We ran HSEsol on trigonal Hf2Zr2P [P-3m1] and found that its calculated band gap Eg is 0.00 eV.
When ScLi2Sb [P4/mmm] (on the lattice of ScAg2Sb) is calculated with rev-vdW-DF2, the calculated band gap Eg is 0.00 eV.